Computed values

Ni3Ag2CuSn2 (Pm), +1.5% biaxial strain in the (010) plane
functional: PBEsol
longest distance from Cu to its first shell of neighbours: 2.857 Å
strain normal to the (010) plane: -1.429 %

NiPdGe4 (R-3m)
functional: WC
density of states within about 0.2 eV of the Fermi level: 0.391 states/eV per atom

FeTe, isolated sheet
functional: PBE
work function: 4.27 eV

rhombohedral Al4C3, +2.4% biaxial strain in the (11-20) plane
functional: WC
remark: doubtful
mean electron mass: 0.35 electron masses

Sc2O2Te (I4/mmm)
functional: r2SCAN
mean electron mass: 1.52 electron masses

ordered In0.5Ga0.5N (Pna21)
functional: PBEsol
remark: doubtful: it includes the strain energy of another functional's geometry
energy of formation: -0.46 eV per atom

Pb2CGe (P-4m2)
functional: PET-OMat-S (machine-learned potential)
volume: 26.1 Å³ per atom

Sr3Nb2ZrO9 (P-3m1)
functional: SevenNet-l3i5 (machine-learned potential)
energy of formation: -2.89 eV per atom

rutile GeO2 (P42/mnm)
functional: WC
mean electron mass: 0.19 electron masses

HfSi4C5 (P3m1)
functional: PET-OMat-S (machine-learned potential)
energy of formation: -0.13 eV per atom

ordered BaZr0.5Hf0.5O3 (P4/mmm), started as Pmmm
functional: vdW-DF-cx
computed smallest direct gap: 3.390 eV

Mo6O (P-31m)
functional: PBEsol
density: 9.927 g/cm³
mean distance to the nearest neighbour: 2.115 Å
lattice constant a: 4.970 Å
lattice constant c: 4.627 Å
mean distance from the Mo site to its first shell of neighbours: 2.115 Å